Computed values

crystal  system  functional  remark  result
solid Co(C6H12N3S2)3 (C6H12N3S2 has SMILES CN(C)C(=S)N=C([S-])N(C)C)  molecular crystal, space group Pca21, 4 formula units per primitive cell  rev-vdW-DF2  this method missed its lab check on differences between like compounds; melting and decomposition are ignored; this method overstates metal-organics' vapor pressures, on average over tenfold; a very soft mode may overstate the entropy and pressure; this functional's sublimation energies depend on the pseudopotentials  log10 of the vapor pressure in Pa at 300 °C 0.2
solid Al2(C6H14NO)2(Me)4 (C6H14NO has SMILES CC(C)N([O-])C(C)C)  P-1 molecular crystal with 1 formula unit in the primitive unit cell  PBE0-D4//rev-vdW-DF2  the same calculation in rev-vdW-DF2 missed its lab check on differences between like compounds; melting and decomposition are ignored; this method overstates metal-organics' vapor pressures, on average over tenfold; a very soft mode may overstate the entropy and pressure  log10 of the vapor pressure in Pa at 25 °C -0.3; log10 of the vapor pressure in Pa at 125 °C 4.2; log10 of the vapor pressure in Pa at 175 °C 5.7; log10 of the vapor pressure in Pa at 225 °C 6.8; temperature giving 1 Torr saturation vapor pressure over the solid 344 K
solid Ir(C5Me5)(cod)  hypothetical molecular crystal isostructural with its cobalt counterpart, space group P21/c, 4 formula units per primitive cell  rev-vdW-DF2  this method missed its lab check on differences between like compounds; melting and decomposition are ignored; this method overstates metal-organics' vapor pressures, on average over tenfold; this functional's sublimation energies depend on the pseudopotentials  log10 of the vapor pressure in Pa at 25 °C -2.3; log10 of the vapor pressure in Pa at 75 °C 0.4; log10 of the vapor pressure in Pa at 125 °C 2.4; log10 of the vapor pressure in Pa at 175 °C 3.9; temperature giving 1 Torr saturation vapor pressure over the solid 392 K
solid Ni(C7H14NS2)2 (C7H14NS2 has SMILES CCCN(CCC)C(=S)[S-])  crystalline molecular solid, P-1, 2 formula units per primitive unit cell, crystallographic disorder removed in the model  r2SCAN+rVV10//rev-vdW-DF2  the same calculation in rev-vdW-DF2 missed its lab check on differences between like compounds; melting and decomposition are ignored  log10 of the vapor pressure in Pa at 200 °C -0.2
solid Ga2(C7H13N2)2(Me)4 (C7H13N2 has SMILES CC(C)[N-]C1=NCCC1)  hypothetical molecular crystal isostructural with its aluminum counterpart, space group P21/c, 2 formula units per primitive cell  PBE0-D4//rev-vdW-DF2  the same calculation in rev-vdW-DF2 missed its lab check on differences between like compounds; melting and decomposition are ignored; this method overstates metal-organics' vapor pressures, on average over tenfold  log10 of the vapor pressure in Pa at 25 °C -0.7